First-principles data

ScB4N5 (R3m, rhombohedral) (with the lattice vectors of AlB4N5) was studied in DFT-PBE, where its harmonic mean of the directional hole effective masses equals 1.939 m0.
Within r²SCAN+rVV10, BaK2S2 (P-3m1) (+0.5% uniaxial strain along [11-20]) (remark: doubtful) is found to have a harmonic mean of the directional hole effective masses of 2.554 m0.
InAlB2N4 (P3m1) was studied in DFT-r2SCAN, where its harmonic mean of the directional hole effective masses equals 0.853 m0.
Within DFT-PBE, Mg6HgS7 (R-3m, rhombohedral) is found to have a harmonic mean of the directional hole effective masses of 0.864 m0.
Within WC, ScAlO3 (R3c, rhombohedral) is found to have a harmonic mean of the directional hole effective masses of 1.082 m0.
Within mBJ, NaCrO2 (C2/m, monoclinic) is found to have a harmonic mean of the directional hole effective masses of 2.916 m0 and a largest on-site spin moment of 2.721 μB.
ordered Ta0.5Nb0.5VO5 (P4, tetragonal) was studied in DFT-PBEsol (remark: doubtful), where its harmonic mean of the directional hole effective masses equals 1.644 m0.
Within PBE+D3, a sheet of Sn3S4Se2 (+1.5% uniaxial strain in its plane, at right angles to a shortest lattice vector, other dimensions held) is found to have a harmonic mean of the directional hole effective masses of 0.394 m0.
HfSi2O6 (C222, orthorhombic) (+3.6% shear, axes [100] and [001]) was studied in DFT-PBEsol (remark: doubtful), where its harmonic mean of the directional hole effective masses equals 1.905 m0.
Mg6S4TeSe (P3, trigonal) (-2.4% biaxial strain parallel to (0001)) was studied in DFT-PBEsol (remark: doubtful), where its harmonic mean of the directional hole effective masses equals 0.645 m0.
Within DFT-r2SCAN, Cu3NbSe2S2 (Cmm2, orthorhombic) is found to have a harmonic mean of the directional hole effective masses of 0.678 m0.
Within PBEsol+D3, ordered AlSe0.75S0.25 (P3m1, trigonal) is found to have a harmonic mean of the directional hole effective masses of 0.428 m0.